Calculated properties

1. defect complex of W_Ga and H near the interface of amorphous SiO2 on amorphous InGaZnO4, in the amorphous InGaZnO4, 2.7 Å away from interface 1: HISS (remark: one site in one model; one charge is only metastable; the glass itself may hold the carrier; the passivant doesn't stay bonded at the defect; includes a wider rearrangement of the stack; an unsure charge correction; its depth differs with its charge; not checked against measurements) transition level above valence band of amorphous InGaZnO4 (+4/+1) 3.57 eV
2. outward diffusion of H at the stepped Rh(211) surface, the most weakly bound atom of an adsorbed layer of 9.9 H atoms/nm² (7 per cell), with the others left on the surface, from its most stable site 2.15 to 4.3 Å deep to that up to 2.15 Å deep, no tunneling: BEEF-vdW + harmonic transition-state theory on rescaled rev-vdW-DF2 geometries and vibrations (remark: not checked against measurements) log10 of the rate constant in s⁻¹ (200 °C) 8.4, log10 of the rate constant in s⁻¹ (300 °C) 9.2, log10 of the rate constant in s⁻¹ (400 °C) 9.7
3. initially bare bixbyite Y2O3(111) surface at an adsorbed HBr coverage of 3.1 nm⁻², cell area 1.94 nm²: r2SCAN+rVV10 (remark: a rebuilt layer, which a real surface needn't reach) mean Bader charge before the modification (surface Y bonded to 1 Br of the added atoms) 2.19 e, mean Bader charge after the modification (surface Y bonded to 1 Br of the added atoms) 2.21 e, mean length of the intact back bonds to O before the modification (surface Y bonded to 1 Br of the added atoms) 2.260 Å, mean length of the intact back bonds to O after the modification (surface Y bonded to 1 Br of the added atoms) 2.304 Å
4. Al_Mo substitutional defect at the coincidence-site interface of tetragonal-phase MoSi2(110) and N-terminated WC-structured TaN(0001), 1 solute per 0.71 nm², 4:9 surface unit cell match, twist angle 0.1°, TaN strain 2.8% and 2.5%: DFT-r2SCAN (remark: not checked against measurements; an idealized interface, with no sites tried inside the TaN; a lower, rearranged form isn't counted; may not be fully relaxed) segregation energy from a substitutional site in bulk MoSi2 (negative if bound) (most stable site) -4.15 eV
5. the product complex of the gas-phase ligand exchange NbH3F2 + SiH4 → NbH4F + SiH3F, singlet: PBE0-D3(BJ)//ωB97X-D3(BJ) (remark: not checked against measurements) enthalpy at 298 K relative to the separated reactants -3.2 kJ/mol
6. ZrSiO4 (I41/amd), vanadium (V, which isn't a vacancy) on Zr's site: r2SCAN with HSE06 band edges (remark: such peaks were too low in GaN; this method missed its lab check on levels) emission peak if radiative (electron capture at charge 0) 2.33 eV
7. aqueous cleavage of the Si-O bond of Si(OH)3-OC(O)CH3 (a cluster model of deposited SiO2) by water (helped by H3PO4), 3 extra explicit H2O, [etchant] = 1 M, associative pathway: ωB97M-V/SMD//B3LYP-D4 (remark: this method missed its lab check; no saddle was found, so a constrained structure stands in for it; in ωB97M-V/SMD it lies below a neighboring minimum, so is no barrier from that side) Gibbs energy of the first transition state relative to the separated reactants (Si-O forms, 25 °C) 39.6 kJ/mol
8. β-Si3N4 (0001) facet functionalized with NH2 at 6.0/nm² and NH at 6.0/nm², C atom (in a molecule with no bond to the surface; bonded to 3 H and C; one of 2 alike) of intact adsorbed Hf(MeCp)2Me(OMe), surface coverage 0.67 nm⁻²: HSE06 ΔSCF on r2SCAN+rVV10 geometries (remark: its lab check passed, but had no case like this) core-level C 1s binding energy (from the vacuum level of the adsorbate-free surface, calibrated to one measured line) 289.17 eV
9. gaseous ZrF4(CO), name: carbonyltetrafluorozirconium: CCSD(T)//ωB97X-D3(BJ) (remark: not checked against measurements) vertical ionization energy 14.44 eV, adiabatic electron affinity 1.00 eV, anion vertical detachment energy 2.24 eV
10. initially clean monoclinic WO3(001) with 5.5 O atoms per nm² replaced by S, cell area 1.08 nm²: r2SCAN+rVV10 shift of the vacuum level from the unmodified surface (against the potential deep in the slab) -0.74 eV
11. rhombohedral Sb2Te3, W_i: DFT-HSE06 (remark: a lower state may be missing; a charge may not be stable; this method missed its lab check) highest stable charge 2 e, lowest stable charge 0.00 e
12. HfO4Zr (Pc, #7), (La_Zr + La_Hf) complex, polar orthorhombic phase, Hf and Zr in alternate (001) planes, charge -1, spin 1/2, about C1 symmetry, nucleus: Zr with 7 O at 2.03 to 2.26 Å, 2.26 Å from the atom with the most spin: DD-PBE0 on HSE06 geometries (remark: this charge is never the stable one; the defect's images may have set the spin's place; the isotropic part is numerically unsure by about 3 MHz; the isotropic part lacks core polarization) isotropic ⁹¹Zr hyperfine coupling a 4.08 MHz
13. wurtzite AlN with Hf on 2.08% of the cation sites and C on 2.08% of the anion sites, σ = 0, Al47HfCN47 SQS (one configuration), homogeneous P reversal, wurtzite → h-BN-like → inverted wurtzite: DFT (LDA) (remark: the same calculation in r2SCAN+rVV10 missed its lab check; real films switch at far lower fields) intrinsic coercive field from the path's steepest slope (forward) 26.6 MV/cm, intrinsic coercive field from the path's steepest slope (backward) 25.9 MV/cm
14. A-type La2O3, (Sr_La + F_O) complex, lowest-energy configuration for each charge state: DFT-HSE06 (remark: the pair may not be bound; not checked against measurements) change in formation energy at a hydrostatic volume change of -1.5% (charge -2, Fermi level at the valence band top) 73 meV, change in formation energy at a hydrostatic volume change of +1.5% (charge -2, Fermi level at the valence band top) -85 meV, change in formation energy at -2% biaxial strain in the (001) plane (charge -2, Fermi level at the valence band top) 149 meV, change in formation energy at +2% biaxial strain in the (001) plane (charge -2, Fermi level at the valence band top) -427 meV, change in formation energy at -1% strain under uniaxial stress along [100] in the most favourable orientation (charge -2, Fermi level at the valence band top) -47 meV, change in formation energy at +1% strain under uniaxial stress along [100] in the most favourable orientation (charge -2, Fermi level at the valence band top) -56 meV
15. gaseous CF3CF=CH2, name: 2,3,3,3-tetrafluoropropene: binary-encounter-Bethe (BEB) theory on G0W0 levels//ωB97X-D3(BJ) (remark: not checked against measurements) electron-impact ionization rate coefficient (Maxwellian electrons, kT = 2 eV) 5.7e-17 m³/s, electron-impact ionization rate coefficient (Maxwellian electrons, kT = 3 eV) 6.6e-16 m³/s, electron-impact ionization rate coefficient (Maxwellian electrons, kT = 5 eV) 6.1e-15 m³/s, electron-impact ionization rate coefficient (Maxwellian electrons, kT = 10 eV) 4.5e-14 m³/s
16. Ge–O bond-breaking reaction in aqueous OH⁻ etching of SiGe oxide, modeled by the Ge(OH)F2-OSiH3 cluster, 3 extra explicit H2O, [etchant] = 1 M, associative pathway: r2SCAN-D4/SMD//B3LYP-D4 (remark: this method missed its lab check) Gibbs energy of the third intermediate relative to the separated reactants (adduct, 25 °C) -78.8 kJ/mol, Gibbs energy of the fourth transition state relative to the separated reactants (2 H transfers, 25 °C) -55.9 kJ/mol, Gibbs energy of the fourth intermediate relative to the separated reactants (adduct, 25 °C) -64.5 kJ/mol, Gibbs energy of the fifth transition state relative to the separated reactants (Ge-O breaks, 25 °C) -60.6 kJ/mol, Gibbs energy of the product complex relative to the separated reactants (25 °C) -93.2 kJ/mol
17. solution-phase reaction H2O2 + Ga(OH)2(NHGaF(OH)(H2O))(H2O) → GaF(OH)(OOH)(H2O) + Ga(OH)2(NH2)(H2O) (H2O solvent), 1 M in pure H2O, no dissociation, no explicit solvent waters: PBE0-D3(BJ)/SMD//B3LYP-D4 (remark: checked against only a few measurements) Gibbs energy of reaction at 25 °C 17.0 kJ/mol
18. amorphous In-Ga-Zn oxide (In:Ga:Zn = 2:1:1), Ga atom (bonded to 4 O at 1.83 to 1.92 Å), defect-free, quenched sample 8: r2SCAN with semicore states (remark: such values missed their lab check; a learned potential made the glass) quadrupole coupling C_Q of ⁷¹Ga 18.1 MHz
19. amorphous In-Zn mixed oxide with a molar In-to-Zn ratio of 2:1, In atom (with a share of the trapped electrons; neighbours O at 2.14, 2.16 and 2.16 Å; H at 2.01 Å; nearest metal Zn at 2.76 Å; 1.71 Å from the defect) at an O vacancy holding one H (charge -1; as H on metal; the missing O was bonded to 4 In; nearest metals In at 1.7 Å, In at 2.4 Å, In at 2.5 Å, In at 2.5 Å and Zn at 2.8 Å): LAK on r2SCAN geometries (remark: such values missed their lab check, which had only other elements; a learned potential made the glass; it may ionize in a larger cell; metals trap two of the electrons, and in HSE06 such forms are almost never as stable as charge +1; includes a lasting rearrangement of the glass; the sign means little, as η is near 1) quadrupole coupling C_Q of ¹¹⁵In -204 MHz, field-gradient asymmetry η 0.90
20. Sn (I41/amd, #141), tI4 white-tin structure, shear on (010) along [001], others relaxed: DFT-r2SCAN strain normal to the plane (at 7.9% shear strain) -1.2 %, strain normal to the plane (at 8.8% shear strain) -2.2 %, strain normal to the plane (at 10.5% shear strain) -2.3 %
21. amorphous Ga-Zn mixed oxide with a molar Ga-to-Zn ratio of 1:5, H atom (of a hydroxyl; nearest O at 0.984 and 1.88 Å; its O has Zn at 1.97 Å (which has 4 O), Zn at 2.06 Å (3 O), Zn at 2.36 Å (5 O)) at interstitial H (charge -1; as a hydroxyl; nearest metals Zn at 2.5 Å, Zn at 2.6 Å, Zn at 2.7 Å, Zn at 2.8 Å and Zn at 2.9 Å): HSE06 on r2SCAN geometries (remark: such values missed their lab check, which had only other elements; a learned potential made the glass; metals trap two of the electrons, and in HSE06 such forms are almost never as stable as charge +1; includes a lasting rearrangement of the glass) quadrupole coupling C_Q of ²H 0.239 MHz, field-gradient asymmetry η 0.05
22. Ru(cyclo[C(CHCH3)CHCHCHCH]) adsorbed on Ru/Si-terminated CsCl-type RuSi(110) precovered with 12.3 Si per nm², A = 0.97 nm²: rev-vdW-DF2 (remark: this method missed its lab check on clean surfaces; the surface itself rearranges) formation energy (against Ru(s), CH4(g) and H2(g)) 6.39 eV, change in adsorption energy from the clean surface (positive if weaker) -0.62 eV
23. interstitial H in a-InGaZnO4 at a reduced density of 5.53 g/cm³, number of atoms: 168, sample index: 7: HSE06 + transition-state theory with r2SCAN prefactors (remark: a learned potential made the glass; the activation energy is too high, to judge by measurements) log10 of the defect's diffusivity in cm²/s (charge +1, at 100 °C) -16.3, log10 of the defect's diffusivity in cm²/s (charge +1, at 200 °C) -13.0, log10 of the defect's diffusivity in cm²/s (charge +1, at 300 °C) -11.0, log10 of the defect's diffusivity in cm²/s (charge +1, at 400 °C) -9.5
24. gallium vacancy near the heterointerface of pseudomorphic Al0.5Ga0.5N grown on GaN(0001), 3.6 Å into the GaN from interface 1 (Ga-face (0001) GaN against Al0.5Ga0.5N), site bonded to 4 N: DFT-HSE06 (remark: one site in one model; a metastable level; the defect moves or rebonds away from this site; this method missed its lab check) vertical level above valence band of GaN (charge +3 to +2) 2.17 eV, relaxation energy after the vertical transition (charge +3 to +2) 1.24 eV, vertical level above valence band of GaN (charge +2 to +3) -0.20 eV, relaxation energy after the vertical transition (charge +2 to +3) 1.13 eV, mass-weighted displacement ΔQ between the charge states (+3/+2) 8.0 amu^½ Å
25. CH3OH adsorbed on the (111) face of iridium with an existing adlayer of 1.9 acac/nm², 1.61 nm² cell, acac: acetylacetonate: RPBE//rev-vdW-DF2 (remark: the same calculation in rev-vdW-DF2 missed its lab check on clean surfaces; the clean surface's cell may differ in width) change in adsorption energy from the clean surface (positive if weaker) 0.14 eV
26. Si0.5Ge0.5(100) with Si–OH and Ge–H on every dimer, alternating sides along the dimer row, Cl atom (bonded to Ge of the surface) of reacted Cl2 (split into Cl (on Ge) and Cl (on Si)), surface coverage 0.82 nm⁻²: r2SCAN on r2SCAN+rVV10 geometries (remark: one random arrangement of the alloy; other products may be lower) Bader charge of Cl (ground state) -0.58 e, Bader charge of Cl (with the core hole, counting its charge) 0.07 e, adsorbate's gain of Bader electrons with the core hole (which overstates the charge transfer) 0.33
27. silicon vacancy close to the interface between an Al2O3 overlayer and 4H-SiC(0001), in 4H-SiC, 1.4 Å from C-face Al2O3/4H-SiC(000-1) interface 2, site coordinated by 4 C: DFT-HSE06 (remark: one site in one model; a metastable level; the defect moves or rebonds away from this site; includes a wider rearrangement of the stack; not converged with the cell's size; this method missed its lab check) transition level above valence band of 4H-SiC (+2/+1) 3.01 eV, transition level below conduction band of 4H-SiC (+2/+1) 0.13 eV, transition level above valence band of amorphous Al2O3 (+2/+1) 5.48 eV, transition level below conduction band of amorphous Al2O3 (+2/+1) -0.05 eV
28. MgSiO3 in non-crystalline form, reaction Mg-O + NH3 → Mg-NH2 + H-O of one molecule with one Mg-O bond, typical Mg–O bond of 2.19 Å, with 6 O around the attacked Mg and 1 Si plus 3 Mg on the leaving O, at angles of 90°, 90° and 99° to the bond, after reaction: r2SCAN+rVV10 (remark: a learned potential made the glass; other bonds change too) Bader charge of the attacked Mg 1.71 e, Bader charge of the leaving O -1.50 e, Bader charge of the molecule's N -1.55 e, Bader charge of the transferred H 0.64 e
29. H transfer to the surface (SiH4* → SiH3* + H*) on the Si-terminated (112) slab of tetragonal MoSi2 with a preadsorbed Cl layer of 4.8 atoms nm⁻², A = 1.24 nm²: harmonic transition-state theory on optB88-vdW//rev-vdW-DF2 (remark: the same calculation in rev-vdW-DF2 missed its lab check on clean surfaces' barriers; the saddle has no imaginary mode on a rigid slab; any barrier to entering the layer is left out) log10 of the reaction probability per collision from the gas (300 °C, if the layer doesn't block it) -4.4
30. bare α-Al2O3(0001) treated so that O is replaced by 2 F (7.3 per nm²), recoil ejection of AlF from the surface, single trajectory, E_recoil = 8.921 eV, AlF with its bridging ligands kicked collectively along the outward normal, 2 Al–O + 3 Al–F + 1 F–Al bonds to the surface, Al depth 1.30 Å below the top atom, cell area 1.37 nm², 0 K: r2SCAN molecular dynamics (remark: may be off, as the trajectory didn't conserve energy well) gain in potential energy (at 8.88 fs) 1.81 eV, gain in potential energy (at 19.06 fs) 3.11 eV, gain in potential energy (at 31.86 fs) 4.14 eV, gain in potential energy (at 47.88 fs) 4.80 eV, gain in potential energy (at 64.65 fs) 4.89 eV, gain in potential energy (at 84.25 fs) 4.94 eV
31. loss of one F atom from adsorbed RuF5 to the Ru(0001) surface, leaving RuF4* and F*, at a hydrogen precoverage of 11.8 atoms per nm², A = 1.02 nm²: optB88-vdW//rev-vdW-DF2 (remark: the same calculation in rev-vdW-DF2 missed its lab check on clean surfaces' barriers) activation barrier from the adsorbed reactant 0.36 eV, energy of the transition state relative to the gas-phase reactant -2.83 eV, energy of the transition state less that on the clean surface, both relative to the gas 1.41 eV
32. Si(111) surface with all other sites capped by H, band of the symmetric Ge-H stretch of GeH3 bonded to Si (2 modes per cell) at the reacting site after the step Ge2H6(g) → GeH3* + GeH3* (at two neighbouring top atoms (bare Si and bare Si)), simulation cell of 1.2 nm²: r2SCAN+rVV10 (remark: the product may have lower forms) harmonic wavenumber (intensity-weighted mean) 2124 cm-1, anharmonic wavenumber (Morse estimate) 2047 cm-1, harmonic wavenumber with D in place of H 1505 cm-1